Computed values

| Formula | Space group | Case | measured | Theory | Remark | Work function [eV] |
|---|---|---|---|---|---|---|
| monoclinic Sn₂Pb₂SeTe₃ | C2/m | (010) slab, film thickness 6.7 Å | - | r2SCAN+rVV10 | - | 4.26 |
| monoclinic Ni₂Ir₅Fe₂ | C2/m | (100) slab, film thickness 10.5 Å | - | HSE06 hybrid DFT | not the ground state | 4.68 |
| cubic MoNb | Fd-3m | (001) slab, film thickness 12.8 Å | - | HSE06 hybrid DFT | - | 3.52 |
| Pd₂Sr₃Ge₄ | - | (110) thin film, ~8 Å thick, indexed on the ordered crystal's axes, outermost Pd replaced by Pt | - | vdW-DF3-opt2 | - | 3.73 |
| LaRh2SbAs | P4/nmm | (100) surface, 8.8 Å film | - | r2SCAN meta-GGA | - | 4.00 |
| monoclinic Co₇Nb₂ | C2/m | (001) slab, film thickness 17.5 Å | - | HSE03 | doubtful: the cells may be in different spin or electronic states, so their differences needn't come from the stated change | 4.67 |
| YbB6 | Pm-3m | (110) surface, 8.7 Å film | YbB6 (Pm-3m): work function = 3.13 eV (Richardson constant 2.5 A/cm2K2) | DFT (PBEsol) | - | 5.22 |
| Al₄PtCo₂Ru | - | (11-20) thin film, slab thickness ca. 8 Å, Miller indices {110} in the underlying cubic lattice, Ge substitution at the outermost Al positions | - | HSE06 hybrid DFT | - | 4.88 |
| orthorhombic VMoW₂O₈ | Cmmm | (010) slab, film thickness 3.4 Å | - | r2SCAN meta-GGA | - | 4.72 |
| orthorhombic Ge₂Si₃C₅ | Imm2 | two-dimensional (2D) nanosheet, thickness of 2 layers | - | r2SCAN+rVV10 | doubtful | 4.67 |
| rhombohedral PtFe₅ | R-3m | (11-20) slab, film thickness 5.8 Å | - | DFT (PBEsol) | not the ground state | 4.50 |
| zircon-type yttrium chromate(V) | - | (110) slab, film thickness 7.5 Å | - | DFT (PBEsol) | - | 4.79 |
| orthorhombic TaTi₃ | Imm2 | (100) slab, film thickness 8.4 Å | - | SOGGA | - | 3.45 |
| MnS₂ (manganese disulfide) | - | neutral sulfur vacancy (V_S) in a sheet, 36-site supercell | - | DFT (PBEsol) | - | 5.62 |
| hexagonal NbS₂ (niobium disulfide) | P-6m2 | two-dimensional (2D) nanosheet, 1L | - | v2-sregTM | - | 6.19 |
| cubic WVNbTa | F-43m | (110) slab, film thickness 6.7 Å | - | HSE06 hybrid DFT | - | 4.89 |